rev-vdW-DF2 on r²SCAN+rVV10 geometries run on lone iridium (Ir) atom on free-standing pristine monolayer 1H-MoS2, lattice stretched 6% in both in-plane directions (remark: not checked against measurements; a trap on the path costs more to leave) finished: through-plane migration barrier across the sheet from the landing site = 1.09 eV
transition-state theory on rev-vdW-DF2//r²SCAN+rVV10 run on bare Ru(0001), (2,4-dimethylpentadienyl)(ethylcyclopentadienyl)ruthenium adsorbed, 1.01 nm² cell (remark: this method missed its lab check on desorption; crowded by its periodic images; the adsorbed molecule has a nearly broken bond) finished: E_a(molecular desorption, 250 °C) in the Arrhenius rate law = 2.88 eV, lg(k_des/s⁻¹), molecular desorption, T = 150 °C = -14.9, lg(k_des/s⁻¹), molecular desorption, T = 250 °C = -8.3, lg(k_des/s⁻¹), molecular desorption, T = 350 °C = -3.9, lg(k_des/s⁻¹), molecular desorption, T = 450 °C = -0.7
DD-PBE0 on r²SCAN geometries run on interstitial Na atom in organosilicate glass (SiCOH) with 25% CH2 bridges, charge +1, Fermi level at mid-gap, mean over cells' lowest sites (remark: not checked against measurements; the glass is a bond-switching model) finished: solution energy referenced to the isolated Na atom = -2.50 eV
PBE0-D3(BJ)/SMD//B3LYP-D4 with no outer waters run on [Fe(H2O)6]³⁺(aq) + CHN4⁻(aq) ⇌ [Fe(CH2N4)(OH)(H2O)4]²⁺(aq) + H2O, ligand, in any protonation state: tetrazolate (remark: the same calculation in ωB97M-V/SMD missed its lab check; the method's mean absolute error on like measurements is 8.8 log units) finished: log stability constant (log₁₀ K) at 25 °C = 14.5